Calculations on Co2LaSi2Zr (P-3m1) with hybrid DFT (HSE06) yield an electronic density of states near the Fermi level (within about 0.2 eV) of 0.572 states/eV per atom.

With hybrid DFT (HSE06), we obtain for GaTaO4 (gallium orthotantalate) (Cmmm) (+3% uniaxial strain along [010], other dimensions held) a calculated minimum direct band gap of 3.714 eV, an E_strain of 7.014 meV/atom and an axial stress under uniaxial loading (tensile positive) of 6.673 GPa.

Calculations on Cs2K2Cd4AsP3 (Cm) with r2SCAN+D3(BJ)-ATM yield a direction-averaged hole mass mh (harmonic mean) of 0.125 mₑ and a mixing enthalpy with respect to P-3m1 CsKCd2P2 and P-3m1 CsKCd2As2 of 2.084 meV/atom.

Calculations on Ag8Pd (I4/mmm) with DFT (PBEsol) yield a calculated VBM–CBM gap of 0.00 eV.

Calculations on Al3As2InP2 (P-4m2) (-1% uniaxial strain along [110]) with DFT (r2SCAN) yield a cell length a of 3.998 Å, a cell parameter along the c axis of 11.40 Å, a crystal density of 3.713 g/cm3, an average nearest-neighbor distance of 2.433 Å, a minimum first-shell distance around Al of 2.397 Å and a maximum distance from Al to its first-shell neighbors of 2.440 Å.

With DFT (PBEsol), we obtain for Co2InTi (Fm-3m) (remark: without LO-TO splitting) a highest optical phonon frequency at Γ of 235 1/cm.

Calculations on Co3NiSi8 (Pm-3m) (+4.5% biaxial strain in the (110) plane, other dimensions held) with HISS yield a calculated VBM–CBM gap of 0.00 eV.

Calculations on Sr2Ca2Cd2P2BiSb (Cm) with hybrid DFT (HSE06) yield a calculated minimum direct band gap of 0.969 eV.

Calculations on AlInPd2Ti2Zn2 (P-4m2) with DFT (r2SCAN) yield an electronic density of states near the Fermi level (within about 0.2 eV) of 0.450 states/eV per atom.

Calculations on ordered In0.2Al0.8P (R3m) (+0.5% biaxial strain in the (0001) plane) with DFT (PBEsol) yield a V/N of 21.5 Å^3/atom.

With DFT (r2SCAN), we obtain for AuCaNiSi2 (I-4m2) an electronic density of states near the Fermi level (within about 0.2 eV) of 0.501 states/eV per atom.

Calculations on Br6CaLaNa (P3) (-2.25% biaxial strain in the (11-20) plane) with DFT (r2SCAN) yield a cell parameter along the c axis of 4.470 Å, a crystal density of 4.524 g/cm3, an average nearest-neighbor distance of 3.022 Å, a minimum first-shell distance around Ca of 3.061 Å, a maximum distance from Ca to its first-shell neighbors of 3.332 Å and a perpendicular strain ε⊥ along the (11-20) normal of 2.777 %.

Calculations on InGaSb2 (P-4m2) (+5.4% shear strain between [110] and [001]) with DFT (PBEsol) (remark: without LO-TO splitting) yield a highest optical phonon frequency at Γ of 208 1/cm.

With DSH, we obtain for CdMg2Se4Zn (P-42m) (on the lattice of Mg2CdZnS4) a calculated VBM–CBM gap of 3.87 eV.

With r2SCAN-L, we obtain for Ga2Al3As2Sb3 (R3m) (at 1.5 GPa) a V/N of 25.9 Å^3/atom.

With SCAN+rVV10, we obtain for Sr2HfZrO6 (Cm) an E_form of -3.63 eV per atom.